bilayer of MoSSe (Se-Mo-S from the bottom) on WSe2 in AbA AcA stacking, stacking listed bottom to top, anions in uppercase, layers strained to a common in-plane lattice constant
functional: HSE06-D3(BJ) on r²SCAN+rVV10 geometries
remark: not checked against measurements; sensitive to the layer spacing, which this method didn't relax
ΔE relative to AbA BaB stacking: 132.91 meV per unit cell